monoclinic tantalum zirconium titanium silicide TaZr4Ti3Si8 (space group #6) | DFT-PBE | volume per atom: 16 Å³/atom
tetragonal RuSr2O2S2 (space group #139) | DFT-PBEsol (remark: doubtful) | highest spin moment of any atom: 0.896 μ_B
orthorhombic WMo intermetallic (space group #67), biaxially strained by +2% in the (010) plane | EAM (force field) (remark: without LO-TO splitting) | highest phonon wavenumber at q = 0 (without LO–TO splitting): 254 cm-1
cubic titanium germanide TiGe (space group #216) | DFT-r2SCAN (remark: without LO-TO splitting) | highest phonon wavenumber at q = 0 (without LO–TO splitting): 260 cm-1
tetragonal HgPbSTe (space group #123) | PET-OMAD-S (machine-learned potential) | formation enthalpy: -0.2 eV atom⁻¹
KLaSn2O6 (space group P4/mmm), -3% uniaxial strain along [001] | SevenNet-l3i5+D3(BJ) (machine-learned potential) | volume per atom: 13 Å³/atom
tetragonal BiOI (space group P4/nmm) | WC | hole effective mass (harmonic mean over directions): 0.603 m₀
rhombohedral scandium gallium tungsten oxide Sc3Ga3WO12 (space group #146) | DFT-PBE (remark: doubtful) | hole effective mass (harmonic mean over directions): 2.791 m₀
BaZnCO3F2 (space group P63/m), +3% biaxial strain in the (10-10) plane, other dimensions held | DFT-PBEsol | theoretical E_g (direct): 4.796 eV
BaSrHfPbO6 (space group F-43m) | DFT-PBE (remark: doubtful) | hole effective mass (harmonic mean over directions): 1.215 m₀
B2 YIn, keeping the MgY lattice | rSCAN | electronic DOS in a window of about ±0.2 eV centered on the Fermi energy: 0.530 states/eV per atom | Fermi-surface average of v_F: 4.975 10⁵ m/s
LiCuH2 (space group P4/mmm) | DFT-PBE | mass density: 4.096 g cm⁻³ | average nearest-neighbor distance ⟨d_NN⟩: 1.914 Å | lattice parameter a: 2.707 Å | unit-cell edge length c: 4.012 Å | avg. NN distance at the H site (6 neighbors): 1.945 Å
tetragonal manganese oxide MnO2 (space group #102), biaxially strained by +1% in the (001) plane | DFT-PBE | electron effective mass: 1.37 m₀
iron telluride FeTe, atomically thin sheet | DFT-PBEsol (remark: doubtful: the cells may be in different spin or electronic states, so their differences needn't come from the stated change) | average nearest-neighbor distance ⟨d_NN⟩: 2.531 Å | thickness between the outermost atoms: 3.621 Å | avg. NN distance at the Te site (4 neighbors): 2.541 Å
In3GaSbAs3 (space group Pmm2), +2% biaxial strain in the (001) plane | DFT-r2SCAN | strain energy: 5.443 meV/atom | average in-plane normal stress (+ tensile, − compressive): 1.478 GPa
VZrSe4 (space group P-6m2), on the lattice of VReSe4 | DFT (LDA) | magnetic moment per atom: 0.1 μ_B/atom